## bare Si(100), with buckled dimers (p(2×2)) versus methylated amorphous SiO2 (a model of SiOCH), with 2.8 Si-CH3 and 1.4 OH per nm², initial uptake of SiH4 with no inhibitor, precursor supplied at 10 Pa
transition-state theory on rev-vdW-DF2//r²SCAN+rVV10 (no better than guessing on published processes) results
remark: this method missed its lab check on sticking probabilities; first steps on ideal surfaces, not a film's selectivity; one patch of a glass that a learned potential made; the limits are for a further step that takes 1 s or no time; the slab may have a lower form; this approach missed its lab check on selectivity
lower limit of log10 of the uptake rate on bare Si over that on SiOCH (600 °C): 6.1
upper limit of log10 of the uptake rate on bare Si over that on SiOCH (600 °C): 7.6

## gas-phase reaction Ru(EtCp)(dmpd) → Ru(dmpd) + EtCp, dmpd: 2,4-dimethylpentadienyl
CCSD(T)//PBE0-D3(BJ) results
remark: not checked against measurements
bond dissociation enthalpy at 298 K: 556.6 kJ/mol

## amorphous In-Zn oxide (In:Zn = 1:5), Zn atom (bonded to 4 O at 1.93 to 2.10 Å), defect-free, quenched sample 1
r²SCAN with semicore states results
remark: such values missed their lab check; a learned potential made the glass; the sign means little, as η is near 1
quadrupole coupling C_Q of ⁶⁷Zn: -20.9 MHz

## diamond cubic silicon (#227), substitutional Mn, charge -1, spin 2, about Cs symmetry, nucleus: Mn with 4 Si at 2.43 to 2.47 Å, part of the defect and with the most spin
DD-PBE0 on HSE06 geometries results
remark: transition-metal guests' couplings missed their lab check; may be spin-contaminated; the orbital term is left out, and may be large
isotropic ⁵⁵Mn hyperfine coupling a: -37.5 MHz
axial ⁵⁵Mn hyperfine coupling b (A∥ = a + 2b): -9.31 MHz

## t-ZrO$_{2}$:La (P42/nmc) with 12.5% La on the cation sublattice and 3.12% charge-compensating V_O on the O sublattice, σ = 0, single SQS configuration, Zr$_{28}$La$_{4}$O$_{62}$
PBEsol results
remark: not checked against measurements
theoretical band gap (counting any defect levels): 3.8 eV

## Si$_{4}$O$_{5}$N$_{2}$ film on the Si(001) substrate, Si atom (bonded to 3 O at 1.61 to 1.64 Å and 1 N at 1.78 Å; 0.6 Å into the amorphous Si4O5N2 from the interface) in a stack
HSE06 ΔSCF results
remark: atoms' shifts narrowly missed their lab check; one small model of the interface; the frozen core made Si's shifts 12% too large in test molecules; includes this model's interface dipole
core-level Si 2p binding-energy shift (relative to the mean line inside the Si): 3.37 eV

## gaseous Ru(NMe2), name: (dimethylamido)ruthenium
r²SCAN-D4//ωB97X-D3(BJ) results
remark: not checked against measurements
vertical electron affinity: 0.67 eV
adiabatic electron affinity: 0.71 eV
anion vertical detachment energy: 0.71 eV

## Cl at the Σ5 (210)[001] symmetric tilt grain boundary in bcc Mo, one solute atom per 0.89 nm²
RPBE results
remark: only its sign in r2SCAN was checked against measurements
Rice-Wang change in the work of separation per solute atom (negative if embrittling) (solute left where the cleavage finds it): -3.95 eV

## CHCCHO adsorbed on the Cu (111) facet
RPBE//rev-vdW-DF2 results
remark: the same calculation in rev-vdW-DF2 missed its lab check
adsorption energy (negative if bound): -0.70 eV
formation energy (against CH4(g), H2O(g) and H2(g)): 6.38 eV

## Al_Ru in RuSi(110) (CsCl type, Ru/Si termination, depth 2.2 Å)
RPBE on rescaled rev-vdW-DF2 geometries results
remark: the same calculation in rev-vdW-DF2 missed its lab check on pure metals
substitution energy (Al taken from solid Al, Ru returned to solid Ru): 1.56 eV
segregation energy (from the like site 4.2 Å deep, negative if this site is favored): -0.71 eV

## gas-phase reaction SnCl3(NEtMe) → SnHCl3 + MeN=CHMe
CCSD(T)//PBE0-D3(BJ) results
remark: not checked against measurements
reaction enthalpy at 298 K: 84.7 kJ/mol

## initially bare amorphous Al2O3, after replacing 0.9 O per nm² by 2 F each, 1.11 nm² cell
HSE06//r²SCAN+rVV10 results
remark: a rebuilt layer, which a real surface needn't reach; one patch of a glass that a learned potential made; the slab may be too thin
highest occupied level of the slab's upper half (relative to vacuum): -7.88 eV
lowest unoccupied level of the slab's upper half (relative to vacuum): -2.46 eV

## amorphous Ga-Zn-O with Ga:Zn = 1:1, nearest metal to an H on metal at an O vacancy holding one H (charge +1)
LAK ΔSCF on r²SCAN geometries results
remark: not checked against measurements; a learned potential made the glass; without the cell's charged background, about 0.2 eV higher per unit of positive charge; some sites include a lasting rearrangement of the glass
core-level Zn 2p binding-energy shift (relative to its element's mean in the defect-free film, mean over 4 sites where that is Zn): 0.08 eV
core-level Zn 2p binding-energy shift (relative to its element's mean in the defect-free film, lowest of 4 sites where that is Zn): -0.05 eV
core-level Zn 2p binding-energy shift (relative to its element's mean in the defect-free film, highest of 4 sites where that is Zn): 0.28 eV

## SrTiO$_{3}$-based perovskite alloy with 1 La on the Sr sublattice and 1 Al on the Ti sublattice per 4 formula units, most stable configuration considered, (001) epilayer with -3% biaxial strain, P2 symmetry, pseudocubic axes ordered so that a ≤ b, one domain, fixed cell, 0 K
PBEsol results
remark: the same calculation in r2SCAN+rVV10 missed its lab check; for one orientation of the dopants; omits the quantum motion that keeps real SrTiO3 non-polar
mean static permittivity: 85.6
static permittivity normal to the film: 139
static permittivity along a: 48.7
static permittivity along b: 69.5
static permittivity along c: 139

## C substitutional at the Se site of freestanding single-layer 1T-HfSe$_{2}$
dielectric-dependent range-separated hybrid r²SCAN results
remark: depends on the cell's size; one charge is never the lowest in HSE06 (negative U); a charge is only barely stable; such values missed their lab check
transition level above valence band (0/-1): 0.77 eV
transition level below conduction band (0/-1): 1.29 eV
transition level relative to the vacuum level (0/-1): -5.72 eV

## InAl7N8 (Cm), interstitial Ni, an ordered alloy
r²SCAN with HSE06 band edges results
remark: a lower state may be missing
highest stable charge: 2 e
lowest stable charge: 0.00 e

## monoclinic hafnium oxide, Os at the Hf position, total magnetic moment 2 μB for q = +2 and 3 μB for q = +1
DD-r²SCAN results
remark: a lower electronic state was found; such values missed their lab check
emission width at 0 K (electron capture at charge +2): 0.58 eV

## wurtzite GaN doped with 8.33% Gd on the cation sites, (0001) layer, +3% biaxial strain, one quasi-random Ga$_{44}$Gd$_{4}$N$_{48}$ structure, lowest polarization-inversion path found with no constraint on the path, 48 formula units
r²SCAN+rVV10 results
remark: 4f levels left out
volume per cation site (at the transition state): 24.86 Å³
c/a ratio (at the transition state): 1.552
theoretical band gap (at the transition state): 1.7 eV

## c-boron nitride, N vacancy, charge 0, spin 1/2, about D2d symmetry, nucleus: N with 4 B at 1.56 to 1.60 Å, 1.6 Å from the atom with the most spin, mean of 4 alike
HSE06 results
principal ¹⁴N hyperfine value (smallest in size): -0.99 MHz
principal ¹⁴N hyperfine value (middle in size): -1.88 MHz
principal ¹⁴N hyperfine value (largest in size): -1.89 MHz
core-polarization part of the isotropic ¹⁴N hyperfine coupling: -0.05 MHz

## amorphous In-Ga-O with In:Ga = 3:1, O atom (bonded to 1 In and 2 Ga at 1.84 to 2.16 Å), defect-free, melt-quenched sample 2
HSE06 on r²SCAN geometries results
remark: such values missed their lab check; a learned potential made the glass
quadrupole coupling C_Q of ¹⁷O: 5.52 MHz

## Cl vacancy (V_Cl) in an unsupported BiOCl monolayer
dielectric-dependent range-separated hybrid r²SCAN results
most stable charge with Fermi level in mid gap: 1 e
highest stable charge: 1 e
lowest stable charge: -2 e

## gaseous As(SiH3)⁺, rearranged, cation of: (silyl)arsenic
ωB97M-V//ωB97X-D3(BJ) results
ground-state spin multiplicity: 2

## solution-phase equilibrium NO$_{3}$⁻ + [Zn(H$_{2}$O)$_{6}$]²⁺ ⇌ [Zn(NO$_{3}$)(H$_{2}$O)$_{5}$]⁺ + H$_{2}$O (solvent: water), ligand, in any protonation state: nitrate
ωB97M-V/C-PCM//B3LYP-D4 with no outer waters results
remark: the same calculation in ωB97M-V/SMD missed its lab check
log10 of the binding constant at 25 °C: 2.0

## amorphous InGaZnO4 (cooled at 270 K/ps), In atom (bonded to 6 O at 2.15 to 2.33 Å), defect-free, quenched sample 1
LAK on r²SCAN geometries results
remark: such values missed their lab check, which had only other elements; a learned potential made the glass; the sign means little, as η is near 1
quadrupole coupling C_Q of ¹¹⁵In: 148 MHz